Calculated properties

r²SCAN gives Cl/PdSi(010), MnP-type substrate, one adsorbed Cl atom per cell (in-plane cell area 137 Å²) a mean Si-Cl bond length between added atoms and the substrate of 2.09 Å.